Simulation summary

With hybrid DFT (HSE06), we obtain for a sheet of CdMgBr₄ a calculated band gap of 4.61 eV.

With HSE03, we obtain for TiNbO₄ (space group I4̄m2) a calculated band gap of 0.00 eV.

With AM05, we obtain for HgSe (space group P3₂21) a calculated band gap of 1.09 eV. Measurements on HgSe (F-43m) find a band gap of 0.0 eV (zero-gap material).

With DFT (LDA), we obtain for WMo₃SeTe₇ (space group Pm) a calculated band gap of 0.00 eV.

Calculations on a sheet of AlCl₃ (in-plane strain: +1%, biaxial) with HSE06@PBE yield a calculated band gap of 7.11 eV.

Calculations on SnP₃ (space group R3̄m) (at p = 2 GPa) with PBEsol+D3(BJ) yield a calculated band gap of 0.00 eV.

With DFT-PBE, we obtain for Sr2ZrSnO6 (space group P4/mcc) a calculated band gap of 3.12 eV.

Calculations on Sn₃S₄Se₂ (space group P3̄m1) ((0001) biaxial strain, ε = +1.5%) with PBE+D3(BJ) yield a calculated band gap of 0.74 eV.